DFT results

| compound | system | functional | remark | +2/+1 trap level above the valence band edge of 4H-SiC [eV] |
|---|---|---|---|---|
| Si vacancy near the SiO2/4H-SiC(11-20) interface | at a depth of 2.3 Å in the 4H-SiC from interface 1, site bound to 4 C | r²SCAN | one site in one model; the defect moves or rebonds away from this site; its rebonding leaves an atom further out short of a bond; the same calculation in HSE06 missed its lab check | 0.74 |